DFT results

Calculations on Fe15ScO24 in R-3 with r2SCAN+U yield a density of 4.98 g/cm³ and an energy above competing phases of 43 meV/atom.